Calculated properties

1. freestanding ZrO₂ membrane with (001) faces and 6 cation layers, derived from the polar oIII polymorph (Pca2_1), polar along c, 1×2 lateral cell, O²⁻ excess on the positive face and equal deficit on the negative face, each 1 per 53 Å²: r2SCAN+rVV10 (remark: not checked against measurements) mean bond length in cation layer 1 (counted from the polarization's positive face) 2.046 Å, mean bond length in cation layer 2 (counted from the polarization's positive face) 2.141 Å, mean bond length in cation layer 3 (counted from the polarization's positive face) 2.156 Å, mean bond length in cation layer 4 (counted from the polarization's positive face) 2.149 Å, mean bond length in cation layer 5 (counted from the polarization's positive face) 2.138 Å, mean bond length in cation layer 6 (counted from the polarization's positive face) 2.080 Å
2. freestanding HfO₂ membrane with (011) faces and 10 cation layers, derived from the monoclinic P21/c polymorph, bare surfaces: r2SCAN+rVV10 (remark: not checked against measurements) mean bond length in cation layer 1 (counted from the surface, mean of both faces) 2.062 Å, mean bond length in cation layer 2 (counted from the surface, mean of both faces) 2.119 Å, mean bond length in cation layer 3 (counted from the surface, mean of both faces) 2.123 Å, mean bond length in cation layer 4 (counted from the surface, mean of both faces) 2.127 Å, mean bond length in cation layer 5 (counted from the surface, mean of both faces) 2.125 Å